α-germanium telluride, Ge-site Sr by r2SCAN+rVV10 -> nearest-neighbour distance d$_{NN}$ of Sr (neighbour: Te), charge 0 3.15 Å, distance of the Sr atom from the lattice site, charge 0 0.30 Å
magnesium cadmium telluride Mg$_3$CdTe$_4$ (space group P$\bar{4}$3m, #215), Cd-site Sr, atomically ordered alloy by r2SCAN+rVV10 (remark: this charge state isn't settled) -> nearest-neighbour distance d$_{NN}$ of Sr (neighbour: Te), charge +1 3.12 Å, distance of the Sr atom from the lattice site, charge +1 0.32 Å